compound; space group; method; Voigt–Reuss–Hill shear modulus [GPa]; Hill-averaged Young's modulus [GPa]; C11 [GPa]; C12 [GPa]; C13 [GPa]; C33 [GPa]
SrAu2GaSn; I-4m2; PET-MAD-S 1.6 (machine-learned potential); 17.01; 47.09; 91.97; 41.22; 66.30; 87.53